According to G0W0@ωB97X-D3(BJ)//ωB97X-D3(BJ), gaseous Te(NH2)(OtBu) (name: amido(tert-butoxo)tellurium) (remark: not checked against measurements) has a vertical ionization energy from occupied level 8 (counted from the HOMO, degenerate levels as one) of 13.6 eV, a vertical ionization energy from occupied level 9 (counted from the HOMO, degenerate levels as one) of 14.1 eV, a vertical ionization energy from occupied level 10 (counted from the HOMO, degenerate levels as one) of 14.3 eV, a vertical ionization energy from occupied level 11 (counted from the HOMO, degenerate levels as one) of 15.5 eV, a vertical ionization energy from occupied level 12 (counted from the HOMO, degenerate levels as one) of 15.8 eV and a vertical ionization energy from occupied level 13 (counted from the HOMO, degenerate levels as one) of 16.8 eV. At the G0W0@ωB97X-D3(BJ)//ωB97X-D3(BJ) level, gaseous AlH3(py) (name: trihydrido(pyridine)aluminium) (remark: not checked against measurements) shows a vertical ionization energy from occupied level 8 (counted from the HOMO, degenerate levels as one) of 15.0 eV, a vertical ionization energy from occupied level 9 (counted from the HOMO, degenerate levels as one) of 16.0 eV, a vertical ionization energy from occupied level 10 (counted from the HOMO, degenerate levels as one) of 17.2 eV, a vertical ionization energy from occupied level 11 (counted from the HOMO, degenerate levels as one) of 17.4 eV, a vertical ionization energy from occupied level 12 (counted from the HOMO, degenerate levels as one) of 19.0 eV and a vertical ionization energy from occupied level 13 (counted from the HOMO, degenerate levels as one) of 21.7 eV. According to G0W0@ωB97X-D3(BJ)//ωB97X-D3(BJ), gaseous InMe2(iBu) (name: isobutyldimethylindium) (remark: not checked against measurements) has a vertical ionization energy from occupied level 8 (counted from the HOMO, degenerate levels as one) of 13.8 eV, a vertical ionization energy from occupied level 9 (counted from the HOMO, degenerate levels as one) of 14.8 eV, a vertical ionization energy from occupied level 10 (counted from the HOMO, degenerate levels as one) of 15.7 eV, a vertical ionization energy from occupied level 11 (counted from the HOMO, degenerate levels as one) of 18.3 eV, a vertical ionization energy from occupied level 12 (counted from the HOMO, degenerate levels as one) of 21.2 eV and a vertical ionization energy from occupied level 13 (counted from the HOMO, degenerate levels as one) of 21.5 eV. At the G0W0@ωB97X-D3(BJ)//ωB97X-D3(BJ) level, gaseous GaBr3(NCMe) (name: (acetonitrile)tribromogallium) (remark: not checked against measurements) shows a vertical ionization energy from occupied level 8 (counted from the HOMO, degenerate levels as one) of 17.6 eV, a vertical ionization energy from occupied level 9 (counted from the HOMO, degenerate levels as one) of 17.7 eV, a vertical ionization energy from occupied level 10 (counted from the HOMO, degenerate levels as one) of 19.2 eV, a vertical ionization energy from occupied level 11 (counted from the HOMO, degenerate levels as one) of 23.1 eV, a vertical ionization energy from occupied level 12 (counted from the HOMO, degenerate levels as one) of 23.7 eV and a vertical ionization energy from occupied level 13 (counted from the HOMO, degenerate levels as one) of 26.7 eV. At the G0W0@ωB97X-D3(BJ)//ωB97X-D3(BJ) level, gaseous AsO2(OH) (name: hydroxodioxoarsenic) (remark: not checked against measurements) shows a vertical ionization energy from occupied level 8 (counted from the HOMO, degenerate levels as one) of 20.8 eV, a vertical ionization energy from occupied level 9 (counted from the HOMO, degenerate levels as one) of 30.1 eV, a vertical ionization energy from occupied level 10 (counted from the HOMO, degenerate levels as one) of 31.1 eV and a vertical ionization energy from occupied level 11 (counted from the HOMO, degenerate levels as one) of 33.7 eV. At the G0W0@ωB97X-D3(BJ)//ωB97X-D3(BJ) level, gaseous Zn(Me-amd)2 (name: bis(N,N'-dimethylacetamidinato)zinc) (remark: not checked against measurements) shows a vertical ionization energy from occupied level 8 (counted from the HOMO, degenerate levels as one) of 14.1 eV, a vertical ionization energy from occupied level 9 (counted from the HOMO, degenerate levels as one) of 14.1 eV, a vertical ionization energy from occupied level 10 (counted from the HOMO, degenerate levels as one) of 14.4 eV, a vertical ionization energy from occupied level 11 (counted from the HOMO, degenerate levels as one) of 14.4 eV, a vertical ionization energy from occupied level 12 (counted from the HOMO, degenerate levels as one) of 14.4 eV and a vertical ionization energy from occupied level 13 (counted from the HOMO, degenerate levels as one) of 15.1 eV. According to G0W0@ωB97X-D3(BJ)//ωB97X-D3(BJ), gaseous GeMe(OH) (name: hydroxo(methyl)germanium) (remark: not checked against measurements) has a vertical ionization energy from occupied level 8 (counted from the HOMO, degenerate levels as one) of 22.4 eV and a vertical ionization energy from occupied level 9 (counted from the HOMO, degenerate levels as one) of 30.5 eV. According to G0W0@ωB97X-D3(BJ)//ωB97X-D3(BJ), gaseous Ga(vinyl) (name: vinylgallium) (remark: not checked against measurements) has a vertical ionization energy from occupied level 8 (counted from the HOMO, degenerate levels as one) of 25.8 eV and a vertical ionization energy from occupied level 9 (counted from the HOMO, degenerate levels as one) of 26.0 eV.